Relaxed structures from a DFT study of these cases:
- an O vacancy with added 2 H near the interface of Al2O3 on As-terminated GaAs(001)
- an O vacancy near the interface of Al2O3 on As-terminated GaAs(001)

They can include metastable forms and reference structures, such as a clean host or a free molecule. Learned potentials proposed many of the starting structures, and made any amorphous part.

A periodic cell (Al56As56Ga48H6O77, charge +2), relaxed in r2SCAN:
243
Lattice="11.3358 0 0 0 11.3358 0 -0.0883 -0.3394 31.3893" pbc="T T T"
As 9.614 3.448 0.036
As 3.648 3.488 0.242
As 1.128 6.506 0.26
As 7.556 7.304 0.281
As 0.876 0.386 0.382
H 0.063 5.449 0.501
As 10.342 9.995 0.549
As 4.861 10.137 0.739
As 6.577 0.565 0.914
Ga 8.592 5.272 1.395
Ga 11.167 2.506 1.614
Ga 5.399 2.657 1.75
Ga 2.719 5.241 1.678
Ga 0.056 8.049 1.812
Ga 5.915 8.162 1.87
Ga 2.77 11.004 1.891
Ga 8.596 10.915 2.079
As 7.093 3.954 2.997
As 4.259 6.71 3.034
As 1.335 3.825 3.144
As 9.862 6.656 3.119
As 1.462 9.462 3.249
As 4.146 1.147 3.284
As 9.957 1.142 3.289
As 7.163 9.514 3.448
Ga 5.673 5.305 4.494
Ga 8.435 2.551 4.575
Ga 11.297 5.271 4.557
Ga 2.896 8.046 4.61
Ga 0.026 10.951 4.631
Ga 2.735 2.524 4.682
Ga 8.572 8.021 4.715
Ga 5.63 11.015 4.663
As 7.081 1.092 6.028
As 4.256 3.925 5.999
As 9.886 3.898 6.031
As 1.427 6.656 6
As 7.058 6.653 6.045
As 4.244 9.531 6.037
As 1.403 1.029 6.08
As 9.966 9.521 6.055
Ga 5.653 2.497 7.431
Ga 11.299 2.452 7.449
Ga 0.051 8.099 7.437
Ga 5.677 8.124 7.442
Ga 8.512 10.964 7.426
Ga 2.845 5.293 7.456
Ga 8.488 5.278 7.475
Ga 2.837 10.947 7.475
As 9.912 1.028 8.884
As 4.272 1.053 8.86
As 1.417 3.856 8.861
As 7.077 3.863 8.889
As 4.26 6.721 8.878
As 9.937 6.708 8.855
As 1.431 9.509 8.883
As 7.104 9.539 8.856
Ga 8.495 2.446 10.296
Ga 2.845 2.451 10.283
Ga 0 5.276 10.267
Ga 5.688 5.311 10.283
Ga 2.85 8.121 10.309
Ga 8.526 8.117 10.273
Ga -0.003 10.914 10.278
Ga 5.703 10.977 10.267
As 1.43 0.992 11.672
As 7.126 1.015 11.739
As 4.28 3.896 11.694
As 9.888 3.9 11.705
As 1.43 6.664 11.707
As 7.132 6.697 11.726
As 9.907 9.515 11.737
As 4.28 9.571 11.687
Ga 11.291 2.401 13.001
Ga 5.729 2.501 13.084
Ga 2.866 5.282 13.139
Ga -0.014 8.051 13.097
Ga 5.723 8.171 13.06
Ga 2.875 10.968 13.128
Ga 8.498 5.279 13.221
Ga 8.529 10.939 13.203
As 1.443 3.707 14.411
As 4.302 1.145 14.494
As 4.349 6.768 14.51
As 1.427 9.458 14.463
As 9.996 1.046 14.551
As 7.056 9.509 14.613
As 7.095 3.821 14.664
As 9.96 6.683 14.671
Ga 0.039 5.003 15.866
Ga 2.893 8.16 15.909
Ga 0.16 10.936 15.905
Ga 5.688 11.092 15.926
Ga 2.861 2.456 16.006
Ga 5.55 5.217 15.985
Ga 8.579 2.386 16.079
Ga 8.577 8.224 16.084
As 2.017 6.035 17.03
As 9.633 10.097 17.159
As 3.709 10.178 17.184
As 1.873 0.589 17.421
As 10.303 3.462 17.523
As 3.783 4.307 17.46
As 7.103 6.614 17.483
As 7.075 0.986 17.569
H 6 2.088 17.763
Al 9.217 5.494 17.91
H 1.486 6.22 18.444
Al 10.006 9.809 19.43
Al 4.203 10.19 19.538
O 9.447 6.113 19.622
Al 7.522 6.316 19.861
O 10.902 8.269 20.005
O 5.254 0.287 20.111
O 8.372 10.137 20.134
Al 7.228 0.173 20.215
O 2.231 7.541 20.221
O 2.649 2.02 20.327
O 2.543 10.407 20.294
Al 1.398 0.621 20.371
Al 1.184 9.093 20.42
O 0.028 10.64 20.406
O 8.136 1.725 20.543
O 5.354 3.259 20.5
Al 4.021 7.817 20.534
Al 4.365 1.775 20.593
O 0.161 2.005 20.557
O 0.243 4.723 20.571
O 7.789 4.701 20.648
O 5.205 6.308 20.632
O 2.732 4.687 20.75
Al 1.507 5.974 20.746
Al 1.414 3.319 20.918
Al 9.773 4.798 20.926
O 7.875 7.665 20.926
Al 7.097 3.148 20.956
Al 9.698 7.523 21.11
Al 4.429 4.677 21.178
Al 9.888 1.707 21.25
H 5.548 6.452 21.543
Al 7.858 9.27 21.811
H 3.484 10.043 21.944
O 9.583 3.31 22.035
O 7.176 10.95 22.102
O 9.814 6.087 22.188
O 9.619 9.008 22.2
O 1.057 9.091 22.197
O 1.629 0.671 22.312
O 4.353 1.687 22.396
O 3.744 7.821 22.356
Al 10.952 10.239 22.415
O 10.081 0.475 22.466
O 1.299 6.381 22.484
O 6.915 2.852 22.708
O 4.761 4.915 22.829
O 3.954 10.287 22.782
O 1.366 3.482 22.87
Al 2.053 7.893 23.012
Al 3.231 0.519 23.057
O 6.631 8.577 23.134
Al 4.902 8.822 23.25
Al 8.524 3.061 23.458
Al 1.184 1.864 23.61
Al 5.485 2.32 23.597
Al 7.548 0.173 23.745
Al 1.254 5.098 23.716
Al 9.508 5.944 23.923
O 11.238 10.464 24.207
O 8.582 1.544 24.275
O 5.993 0.775 24.397
O 8.45 4.533 24.361
O 8.698 7.412 24.418
O 2.621 1.187 24.53
Al 4.561 5.091 24.573
O 2.689 5.655 24.602
O 2.044 8.539 24.646
O 8.674 10.405 24.584
Al 10.007 0.442 24.667
O 11.192 1.885 24.695
O 11.059 5.4 24.671
Al 6.709 7.682 24.814
O 4.897 3.314 24.87
O 4.88 8.295 24.906
O 6.253 5.967 25.043
Al 9.086 8.868 25.363
Al 0.751 9.556 25.402
Al 3.419 9.003 25.832
O 4.183 10.605 25.843
Al 7.465 4.921 25.852
Al 5.586 0.285 26.073
Al 2.801 0.571 26.22
O 7.527 8.525 26.253
O 10.707 8.754 26.267
O 4.122 5.016 26.441
Al 2.699 6.012 26.408
O 1.89 10.345 26.429
O 10.258 0.506 26.546
Al -0.075 2.007 26.509
Al 10.783 5.148 26.527
O 8.953 5.662 26.603
Al 4.702 3.369 26.693
O 4.442 1.496 26.819
O 1.677 1.901 26.832
O 6.522 3.809 26.924
O 6.981 -0.004 26.968
O 10.537 3.499 27.002
O 1.107 5.601 26.978
O 3.149 7.67 26.963
Al 7.661 8.412 27.988
Al 11.088 8.675 28.118
Al 10.296 0.288 28.326
O 3.729 3.147 28.397
Al 8.798 5.688 28.398
O 7.367 6.743 28.462
Al 1.727 2.379 28.584
O 9.366 8.598 28.597
Al 6.926 0.123 28.693
O 11.175 1.772 28.674
Al 6.786 3.571 28.718
O 10.519 5.547 28.653
O 1.025 7.621 28.679
O 0.175 10.328 28.669
Al 4.423 1.401 28.772
Al 2.946 7.702 28.768
O 8.445 4.047 28.866
Al 1.021 5.743 28.929
O 5.11 -0.246 28.976
O 2.64 0.88 29.044
O 6.217 1.925 28.975
O 2.895 5.883 29.038
Al 10.499 3.547 29.072
O 8.775 -0.019 29.158
O 1.025 3.897 29.151
O 7.061 9.519 29.243
O 4.814 7.778 29.29
O 5.638 4.856 29.367
O 2.933 9.425 29.365
Al 3.889 4.482 29.623
Al 1.737 10.733 29.563
Al 6.082 6.562 29.74
Al 4.751 9.537 29.744
Al 8.758 9.675 30
H 6.856 0.398 30.84

A periodic cell (Al56As56Ga48H6O77, charge +2), relaxed in r2SCAN:
243
Lattice="11.3358 0 0 0 11.3358 0 -0.0883 -0.3394 31.3893" pbc="T T T"
As 9.624 3.446 0.028
As 3.651 3.494 0.243
As 1.131 6.506 0.257
As 7.559 7.298 0.282
As 0.885 0.389 0.373
H 0.067 5.45 0.5
As 10.347 10 0.546
As 4.867 10.138 0.735
As 6.581 0.567 0.913
Ga 8.594 5.268 1.385
Ga 11.174 2.504 1.605
Ga 5.401 2.659 1.745
Ga 2.723 5.245 1.675
Ga 0.056 8.052 1.804
Ga 5.918 8.162 1.865
Ga 2.773 11.005 1.883
Ga 8.599 10.918 2.073
As 7.095 3.954 2.993
As 4.259 6.715 3.031
As 1.335 3.829 3.14
As 9.863 6.658 3.111
As 1.463 9.465 3.243
As 4.147 1.15 3.279
As 9.959 1.145 3.284
As 7.165 9.517 3.443
Ga 5.673 5.308 4.485
Ga 11.296 5.275 4.549
Ga 8.435 2.553 4.568
Ga 2.894 8.05 4.604
Ga 0.026 10.953 4.622
Ga 2.734 2.528 4.674
Ga 8.573 8.023 4.706
Ga 5.629 11.018 4.656
As 7.079 1.096 6.024
As 4.253 3.93 5.992
As 9.884 3.903 6.025
As 1.424 6.661 5.995
As 7.056 6.658 6.037
As 4.241 9.537 6.031
As 9.964 9.526 6.048
As 1.4 1.034 6.071
Ga 5.648 2.502 7.422
Ga 11.297 2.456 7.438
Ga 2.842 5.298 7.448
Ga 0.048 8.104 7.429
Ga 5.674 8.129 7.431
Ga 8.51 10.968 7.417
Ga 8.484 5.283 7.465
Ga 2.833 10.954 7.464
As 9.931 6.715 8.847
As 7.098 9.543 8.848
As 9.91 1.035 8.876
As 4.263 1.061 8.853
As 1.412 3.861 8.853
As 7.072 3.871 8.88
As 4.256 6.728 8.87
As 1.426 9.518 8.875
Ga 2.837 2.458 10.277
Ga 8.49 2.453 10.281
Ga -0.007 5.283 10.254
Ga 5.683 5.319 10.274
Ga 2.845 8.131 10.296
Ga 8.517 8.121 10.264
Ga -0.008 10.922 10.271
Ga 5.695 10.984 10.251
As 1.421 1.002 11.672
As 7.118 1.023 11.721
As 4.277 3.905 11.686
As 9.876 3.911 11.695
As 1.423 6.674 11.69
As 7.125 6.702 11.725
As 9.893 9.525 11.726
As 4.275 9.581 11.678
Ga 11.274 2.415 12.993
Ga 5.73 2.51 13.069
Ga 2.86 5.297 13.12
Ga -0.029 8.054 13.073
Ga 5.714 8.181 13.051
Ga 2.875 10.979 13.121
Ga 8.491 5.282 13.222
Ga 8.51 10.948 13.187
As 1.431 3.731 14.387
As 1.407 9.468 14.431
As 9.959 1.062 14.541
As 4.31 1.166 14.488
As 4.341 6.78 14.497
As 7.05 9.517 14.612
As 7.076 3.823 14.677
As 9.948 6.695 14.662
Ga 0.029 5.019 15.85
Ga 2.865 8.167 15.876
Ga 0.146 10.961 15.859
Ga 5.663 11.078 15.924
Ga 2.844 2.482 15.973
Ga 5.533 5.235 15.987
Ga 8.578 2.412 16.103
Ga 8.573 8.23 16.084
As 1.999 6.057 17.013
As 9.643 10.106 17.143
As 3.662 10.217 17.124
As 1.835 0.638 17.36
As 3.756 4.326 17.448
As 10.321 3.464 17.521
As 7.108 6.609 17.486
As 7.028 0.948 17.645
H 5.936 2.018 17.913
Al 9.213 5.482 17.923
H 1.487 6.277 18.423
Al 10.048 9.774 19.398
Al 4.013 10.075 19.474
O 9.437 6.095 19.631
Al 7.508 6.306 19.872
O 10.899 8.242 19.99
O 8.44 10.061 20.12
O 2.38 10.383 20.12
Al 7.471 0.168 20.178
O 2.21 7.509 20.245
O 5.01 0.182 20.341
O 2.581 2.025 20.283
Al 1.343 0.596 20.383
Al 1.157 9.064 20.426
O -0.046 10.639 20.444
O 8.21 1.759 20.54
O 5.339 3.255 20.497
Al 4.257 1.857 20.65
O 0.143 2.007 20.579
O 0.242 4.72 20.59
O 5.215 6.322 20.645
Al 3.99 7.811 20.573
O 7.775 4.69 20.656
O 2.74 4.675 20.771
Al 1.509 5.957 20.795
Al 1.397 3.315 20.936
Al 9.769 4.798 20.948
O 7.869 7.65 20.933
Al 7.089 3.137 20.961
Al 9.693 7.52 21.115
Al 4.438 4.701 21.199
H 5.002 -0.219 21.273
Al 9.913 1.731 21.318
H 5.554 6.47 21.558
Al 7.862 9.244 21.835
O 7.224 10.98 22.032
O 9.583 3.331 22.075
O 9.818 6.091 22.195
O 9.618 8.988 22.214
O 1.038 9.076 22.193
O 1.641 0.625 22.284
O 4.269 1.739 22.418
O 3.761 7.833 22.372
Al 10.943 10.228 22.413
O 10.068 0.47 22.503
O 1.318 6.379 22.52
O 6.897 2.822 22.702
O 4.285 10.403 22.712
O 4.788 4.932 22.84
O 1.391 3.462 22.876
Al 3.257 0.367 23.016
Al 2.078 7.917 23.006
O 6.653 8.595 23.13
Al 4.91 8.903 23.232
Al 8.497 3.076 23.476
Al 1.257 1.824 23.607
Al 5.448 2.308 23.606
Al 7.556 0.191 23.722
Al 1.27 5.082 23.736
Al 9.517 5.947 23.933
O 11.239 10.446 24.202
O 8.591 1.557 24.277
O 6.016 0.789 24.4
O 8.435 4.551 24.364
O 8.711 7.415 24.419
O 2.655 1.081 24.503
Al 10.024 0.447 24.637
Al 4.577 5.105 24.586
O 2.705 5.632 24.621
O 2.074 8.563 24.638
O 8.671 10.412 24.559
O 11.238 1.867 24.67
O 11.065 5.386 24.675
Al 6.701 7.703 24.805
O 4.896 3.326 24.874
O 4.898 8.307 24.888
O 6.257 5.984 25.054
Al 9.095 8.879 25.351
Al 0.768 9.56 25.4
Al 3.455 8.991 25.828
Al 7.467 4.941 25.862
O 4.21 10.586 25.928
Al 5.61 0.283 26.072
Al 2.824 0.547 26.218
O 7.538 8.536 26.248
O 10.717 8.756 26.261
Al 2.715 6.004 26.42
O 1.888 10.346 26.443
O 10.273 0.512 26.527
Al -0.047 2.003 26.48
O 4.146 5.023 26.462
Al 10.794 5.144 26.529
O 8.968 5.662 26.607
Al 4.716 3.371 26.693
O 4.467 1.504 26.814
O 1.706 1.905 26.808
O 6.535 3.814 26.925
O 7.007 0.008 26.969
O 10.557 3.49 26.992
O 1.118 5.6 26.98
O 3.162 7.666 26.96
Al 7.677 8.415 27.982
Al 11.102 8.678 28.105
Al 10.312 0.295 28.305
O 3.736 3.145 28.398
Al 8.812 5.688 28.401
O 7.381 6.746 28.46
Al 1.751 2.382 28.564
O 9.382 8.595 28.593
Al 6.943 0.127 28.691
O 11.202 1.769 28.665
Al 6.799 3.574 28.717
O 10.533 5.538 28.652
O 1.036 7.622 28.675
O 0.18 10.329 28.666
Al 4.44 1.399 28.759
Al 2.955 7.706 28.763
O 8.457 4.048 28.867
Al 1.032 5.743 28.926
O 5.13 -0.243 28.982
O 2.656 0.879 29.03
O 6.229 1.93 28.978
O 2.906 5.886 29.038
Al 10.522 3.54 29.06
O 1.044 3.895 29.145
O 8.796 -0.009 29.15
O 7.085 9.523 29.241
O 4.826 7.783 29.286
O 5.648 4.858 29.366
O 2.942 9.428 29.364
Al 1.746 10.738 29.547
Al 3.898 4.483 29.62
Al 6.091 6.565 29.733
Al 4.757 9.541 29.74
Al 8.783 9.686 29.983
H 6.864 0.402 30.842

A periodic cell (Al56As56Ga48H6O77, charge +2), relaxed in r2SCAN:
243
Lattice="11.3358 0 0 0 11.3358 0 -0.0883 -0.3394 31.3893" pbc="T T T"
As 9.625 3.439 0.027
As 3.657 3.493 0.229
As 1.148 6.507 0.251
As 7.559 7.289 0.279
As 0.888 0.388 0.372
H 0.082 5.448 0.477
As 10.353 9.998 0.547
As 4.869 10.136 0.735
As 6.584 0.565 0.909
Ga 8.595 5.263 1.388
Ga 11.174 2.504 1.61
Ga 5.404 2.658 1.741
Ga 2.73 5.239 1.675
Ga 0.062 8.049 1.803
Ga 5.92 8.159 1.865
Ga 2.774 11.004 1.887
Ga 8.601 10.917 2.075
As 7.095 3.954 2.995
As 4.26 6.714 3.033
As 1.337 3.829 3.14
As 9.865 6.657 3.109
As 1.463 9.464 3.245
As 9.958 1.145 3.286
As 4.148 1.152 3.277
As 7.165 9.517 3.442
Ga 5.673 5.309 4.491
Ga 8.434 2.554 4.575
Ga 11.297 5.276 4.554
Ga 2.894 8.05 4.609
Ga 0.025 10.954 4.628
Ga 2.735 2.528 4.678
Ga 8.574 8.024 4.709
Ga 5.629 11.02 4.659
As 7.075 1.099 6.029
As 4.25 3.934 5.997
As 9.881 3.906 6.029
As 1.42 6.665 6
As 7.054 6.662 6.041
As 4.238 9.54 6.035
As 1.397 1.037 6.075
As 9.961 9.529 6.052
Ga 5.644 2.506 7.431
Ga 11.293 2.46 7.447
Ga 0.042 8.109 7.438
Ga 5.67 8.133 7.44
Ga 8.505 10.971 7.426
Ga 2.837 5.301 7.457
Ga 8.48 5.287 7.474
Ga 2.828 10.957 7.473
As 9.902 1.042 8.884
As 4.256 1.067 8.861
As 1.405 3.868 8.861
As 7.063 3.879 8.889
As 4.249 6.734 8.878
As 9.923 6.722 8.856
As 1.418 9.524 8.884
As 7.091 9.55 8.857
Ga 2.829 2.465 10.289
Ga 8.482 2.462 10.293
Ga -0.014 5.292 10.266
Ga 5.673 5.326 10.289
Ga 2.835 8.135 10.309
Ga 8.508 8.128 10.277
Ga -0.018 10.928 10.283
Ga 5.687 10.991 10.265
As 1.409 1.012 11.683
As 7.106 1.036 11.734
As 4.26 3.914 11.702
As 9.865 3.924 11.704
As 1.412 6.682 11.706
As 7.113 6.71 11.738
As 9.883 9.534 11.738
As 4.263 9.588 11.687
Ga 11.265 2.431 13.005
Ga 5.717 2.524 13.086
Ga 2.842 5.302 13.147
Ga 11.289 8.058 13.093
Ga 5.697 8.188 13.067
Ga 2.861 10.984 13.133
Ga 8.483 5.295 13.239
Ga 8.498 10.96 13.2
As 1.402 3.744 14.419
As 1.393 9.475 14.445
As 9.947 1.082 14.548
As 4.293 1.173 14.498
As 4.329 6.785 14.519
As 7.038 9.526 14.62
As 7.059 3.843 14.69
As 9.936 6.705 14.684
Ga -0.008 5.027 15.895
Ga 2.848 8.168 15.895
Ga 0.128 10.974 15.866
Ga 5.643 11.079 15.929
Ga 2.832 2.49 15.986
Ga 5.55 5.275 16.029
Ga 8.561 2.434 16.109
Ga 8.553 8.237 16.105
As 1.985 6.052 17.042
As 9.608 10.142 17.133
As 3.646 10.221 17.14
As 1.819 0.646 17.376
As 3.755 4.322 17.456
As 7.083 6.665 17.53
As 7.01 0.963 17.64
As 10.248 3.499 17.558
H 5.912 2.026 17.924
Al 9.112 5.494 18.081
H 1.484 6.269 18.459
Al 10.06 9.808 19.38
Al 4.02 10.071 19.489
O 9.593 6.103 19.67
O 10.913 8.285 19.948
Al 7.011 6.368 19.994
Al 7.466 0.187 20.142
O 8.45 10.092 20.104
O 2.389 10.398 20.128
O 5.026 0.206 20.33
O 2.592 2.038 20.299
O 2.243 7.52 20.264
Al 1.346 0.608 20.379
O 5.189 6.309 20.384
Al 1.17 9.069 20.404
O -0.044 10.667 20.444
O 8.195 1.775 20.547
O 5.344 3.279 20.545
Al 4.074 7.759 20.516
O 0.153 2.022 20.61
O 0.282 4.71 20.644
O 7.692 4.771 20.616
Al 4.264 1.875 20.666
O 2.774 4.686 20.796
Al 1.532 5.964 20.798
Al 9.799 4.831 20.942
O 7.814 7.665 20.875
Al 7.117 3.181 20.965
Al 1.422 3.32 20.966
Al 4.498 4.805 21.024
Al 9.646 7.476 20.986
H 5.067 -0.19 21.249
Al 9.91 1.735 21.314
Al 7.866 9.24 21.793
O 9.537 3.35 22.044
O 7.205 10.978 22.014
O 9.81 6.114 22.19
O 9.611 8.959 22.156
O 1.049 9.086 22.172
O 1.646 0.639 22.287
O 4.293 1.704 22.43
O 3.823 7.745 22.365
Al 10.921 10.206 22.379
O 10.048 0.462 22.497
O 1.366 6.38 22.536
O 6.867 2.884 22.718
H 4.423 6.203 22.694
O 4.234 10.342 22.738
O 4.693 5.251 22.804
O 1.431 3.47 22.91
Al 3.248 0.34 23.008
Al 2.1 7.941 22.965
O 6.689 8.615 23.146
Al 4.946 8.877 23.215
Al 8.488 3.087 23.472
Al 1.28 1.827 23.615
Al 5.474 2.234 23.623
Al 7.579 0.16 23.698
Al 1.294 5.095 23.755
Al 9.533 5.961 23.912
O 11.237 10.428 24.174
O 8.585 1.556 24.25
O 6.04 0.744 24.41
O 8.459 4.556 24.37
O 8.71 7.408 24.436
O 2.677 1.068 24.504
Al 10.033 0.442 24.61
O 2.095 8.556 24.61
O 8.687 10.406 24.556
O 11.245 1.859 24.657
Al 4.585 5.139 24.685
O 11.076 5.395 24.669
O 2.734 5.618 24.668
O 4.896 3.366 24.794
Al 6.738 7.699 24.797
O 4.909 8.262 24.869
O 6.268 5.972 25.058
Al 9.107 8.879 25.354
Al 0.776 9.547 25.37
Al 3.468 8.961 25.804
Al 7.496 4.933 25.867
O 4.223 10.551 25.949
Al 5.627 0.238 26.084
Al 2.829 0.524 26.214
O 7.545 8.538 26.25
O 10.731 8.748 26.25
O 1.885 10.334 26.422
O 10.277 0.505 26.513
Al -0.043 1.994 26.469
O 4.168 5 26.498
Al 10.792 5.132 26.512
Al 2.72 5.978 26.488
O 8.98 5.661 26.622
Al 4.732 3.337 26.675
O 4.487 1.491 26.779
O 1.713 1.893 26.796
O 6.544 3.785 26.895
O 7.027 -0.012 26.979
O 10.561 3.481 26.98
O 1.104 5.588 26.985
O 3.17 7.655 26.956
Al 7.686 8.411 27.983
Al 11.113 8.675 28.092
Al 10.316 0.287 28.292
O 3.751 3.123 28.379
Al 8.818 5.683 28.419
O 7.384 6.741 28.459
Al 1.748 2.364 28.555
O 9.394 8.588 28.586
Al 6.954 0.113 28.7
O 11.209 1.761 28.654
Al 6.799 3.562 28.703
O 10.533 5.518 28.687
O 1.04 7.614 28.67
O 0.187 10.324 28.657
Al 4.446 1.386 28.756
Al 2.955 7.705 28.76
O 8.452 4.038 28.857
Al 1.026 5.734 28.936
O 5.134 -0.256 28.972
O 2.662 0.864 29.013
O 6.232 1.919 28.966
O 2.909 5.869 28.98
O 8.808 -0.017 29.15
Al 10.531 3.533 29.068
O 1.057 3.881 29.142
O 7.097 9.516 29.246
O 5.65 4.85 29.342
O 4.822 7.773 29.29
O 2.941 9.422 29.363
Al 1.746 10.731 29.549
Al 3.902 4.468 29.596
Al 6.093 6.555 29.731
Al 4.755 9.534 29.743
Al 8.798 9.678 29.982
H 6.868 0.395 30.835

A periodic cell (Al56As56Ga48H6O77, charge +2), relaxed in r2SCAN:
243
Lattice="11.3358 0 0 0 11.3358 0 -0.0883 -0.3394 31.3893" pbc="T T T"
As 9.624 3.447 0.028
As 3.662 3.499 0.233
As 1.146 6.508 0.258
As 7.556 7.29 0.287
As 0.886 0.388 0.379
H 0.081 5.449 0.49
As 10.354 9.996 0.555
As 4.868 10.136 0.74
As 6.584 0.566 0.918
Ga 8.594 5.266 1.393
Ga 11.173 2.506 1.611
Ga 5.405 2.66 1.747
Ga 2.73 5.242 1.68
Ga 0.064 8.048 1.812
Ga 5.918 8.159 1.872
Ga 2.775 11.004 1.891
Ga 8.602 10.916 2.082
As 7.097 3.954 3.001
As 4.26 6.714 3.041
As 1.339 3.828 3.144
As 9.865 6.657 3.116
As 9.96 1.146 3.291
As 4.148 1.151 3.283
As 1.465 9.464 3.252
As 7.165 9.515 3.449
Ga 5.675 5.308 4.497
Ga 8.436 2.553 4.58
Ga 11.299 5.274 4.558
Ga 2.895 8.05 4.617
Ga 0.027 10.954 4.633
Ga 2.736 2.527 4.683
Ga 8.575 8.023 4.715
Ga 5.63 11.019 4.665
As 7.078 1.098 6.034
As 4.253 3.93 6.003
As 9.884 3.905 6.035
As 1.421 6.662 6.006
As 7.057 6.66 6.048
As 4.242 9.538 6.042
As 1.401 1.036 6.082
As 9.963 9.528 6.058
Ga 5.648 2.503 7.437
Ga 0.043 8.106 7.444
Ga 5.675 8.131 7.446
Ga 8.507 10.97 7.431
Ga 11.296 2.459 7.452
Ga 2.84 5.299 7.46
Ga 8.483 5.285 7.48
Ga 2.833 10.955 7.48
As 9.905 1.039 8.888
As 4.263 1.063 8.87
As 1.41 3.866 8.866
As 7.069 3.875 8.896
As 4.253 6.73 8.881
As 9.924 6.72 8.866
As 1.423 9.519 8.887
As 7.095 9.548 8.864
Ga 2.836 2.463 10.292
Ga 8.487 2.458 10.3
Ga -0.009 5.288 10.271
Ga 5.677 5.323 10.292
Ga 2.841 8.13 10.31
Ga 8.509 8.129 10.289
Ga -0.014 10.924 10.283
Ga 5.694 10.987 10.276
As 1.416 1.006 11.679
As 7.115 1.031 11.744
As 4.266 3.913 11.707
As 9.875 3.919 11.708
As 1.42 6.678 11.713
As 7.107 6.713 11.746
As 9.895 9.53 11.745
As 4.264 9.579 11.694
Ga 11.275 2.419 13.003
Ga 5.721 2.521 13.091
Ga -0.031 8.058 13.102
Ga 5.69 8.185 13.087
Ga 2.862 10.98 13.131
Ga 2.844 5.295 13.153
Ga 8.487 5.297 13.231
Ga 8.512 10.953 13.208
As 1.421 3.726 14.423
As 9.971 1.075 14.549
As 4.293 1.153 14.489
As 1.401 9.477 14.472
As 4.318 6.769 14.558
As 7.039 9.524 14.624
As 7.079 3.847 14.672
As 9.946 6.705 14.681
Ga -0.007 5.011 15.871
Ga 2.898 8.231 15.926
Ga 0.139 10.975 15.899
Ga 5.683 11.117 15.933
Ga 2.85 2.462 15.991
Ga 5.578 5.253 16.037
Ga 8.556 2.411 16.086
Ga 8.561 8.24 16.099
As 2.025 5.994 17.086
As 9.593 10.151 17.134
As 3.702 10.225 17.215
As 1.842 0.637 17.408
As 10.255 3.502 17.536
As 3.806 4.267 17.471
As 7.096 6.665 17.525
As 7.051 1.022 17.577
H 5.969 2.123 17.758
Al 9.136 5.503 18.059
H 1.338 5.917 18.478
H 2.263 7.391 19.059
Al 9.943 9.865 19.406
Al 4.152 10.239 19.595
O 9.594 6.117 19.662
O 10.899 8.339 19.926
Al 7.076 6.349 19.98
O 2.26 7.535 20.044
O 5.227 0.319 20.122
O 8.314 10.153 20.113
Al 7.187 0.191 20.243
O 2.445 10.454 20.172
O 2.639 2.052 20.337
Al 1.367 0.668 20.382
O 5.245 6.302 20.369
Al 1.103 9.233 20.367
O -0.055 10.716 20.407
Al 4.308 7.838 20.535
O 8.108 1.735 20.571
Al 4.346 1.798 20.645
O 0.143 2.041 20.598
O 5.349 3.284 20.57
O 7.732 4.755 20.623
O 0.262 4.704 20.655
O 2.768 4.72 20.754
Al 1.503 5.943 20.775
Al 9.765 4.827 20.94
O 7.825 7.67 20.872
Al 7.111 3.177 20.996
Al 1.431 3.321 20.968
Al 4.498 4.801 20.997
Al 9.654 7.491 20.98
Al 9.87 1.714 21.276
Al 7.84 9.257 21.794
O 9.515 3.33 22.025
O 9.604 8.989 22.122
O 1.049 9.101 22.119
O 7.168 10.953 22.11
O 9.816 6.124 22.182
O 1.613 0.68 22.296
O 3.817 7.716 22.292
O 4.338 1.605 22.418
Al 10.907 10.228 22.394
O 10.039 0.468 22.488
O 1.402 6.452 22.471
H 4.372 6.18 22.673
O 6.859 2.891 22.752
O 4.673 5.24 22.781
O 1.436 3.513 22.9
Al 3.215 0.342 23.013
Al 2.129 8.023 22.964
O 3.898 10.162 23.02
O 6.657 8.582 23.143
Al 4.92 8.849 23.242
Al 8.492 3.071 23.477
Al 1.283 1.872 23.624
Al 5.463 2.203 23.631
Al 1.302 5.154 23.716
Al 7.568 0.151 23.754
Al 9.532 5.97 23.905
O 11.236 10.423 24.171
O 8.586 1.549 24.274
O 8.485 4.549 24.367
O 8.704 7.414 24.428
O 6.031 0.736 24.455
O 2.681 1.124 24.506
Al 10.037 0.445 24.624
O 11.092 5.435 24.648
O 2.739 5.643 24.637
O 2.038 8.495 24.639
O 8.696 10.4 24.586
O 11.243 1.869 24.66
Al 4.585 5.131 24.667
O 4.876 3.356 24.784
Al 6.723 7.677 24.801
O 4.885 8.205 24.881
O 6.277 5.944 25.038
Al 9.092 8.868 25.374
Al 0.756 9.534 25.376
Al 3.448 8.972 25.796
Al 7.506 4.919 25.857
O 4.231 10.539 26.009
Al 5.625 0.233 26.123
Al 2.833 0.532 26.203
O 7.527 8.522 26.256
O 10.715 8.748 26.264
O 1.884 10.34 26.386
O 10.285 0.509 26.518
Al -0.04 2.002 26.474
O 4.154 5.005 26.479
Al 10.803 5.145 26.498
Al 2.718 6.002 26.454
O 8.985 5.668 26.612
Al 4.722 3.342 26.668
O 4.485 1.497 26.792
O 1.713 1.891 26.807
O 6.539 3.786 26.889
O 7.037 -0.016 27.002
O 10.569 3.496 26.967
O 1.112 5.601 26.977
O 3.163 7.667 26.96
Al 7.675 8.419 27.994
Al 11.108 8.68 28.106
Al 10.317 0.295 28.299
O 3.746 3.135 28.381
Al 8.822 5.689 28.408
O 7.389 6.746 28.466
Al 1.752 2.374 28.559
O 9.387 8.599 28.593
Al 6.956 0.126 28.721
O 11.201 1.776 28.654
Al 6.799 3.57 28.697
O 10.536 5.528 28.681
O 1.038 7.621 28.676
O 0.193 10.332 28.657
Al 4.444 1.398 28.764
O 8.456 4.043 28.844
Al 2.958 7.711 28.761
Al 1.032 5.742 28.931
O 5.136 -0.242 28.989
O 2.66 0.876 29.031
O 6.233 1.93 28.973
O 2.91 5.88 29.002
Al 10.53 3.545 29.066
O 1.056 3.891 29.141
O 8.812 -0.011 29.164
O 5.652 4.856 29.339
O 4.828 7.78 29.288
O 7.093 9.522 29.262
O 2.944 9.428 29.367
Al 3.903 4.478 29.6
Al 1.75 10.738 29.558
Al 6.095 6.56 29.735
Al 4.759 9.54 29.745
Al 8.796 9.684 29.993
H 6.871 0.402 30.845
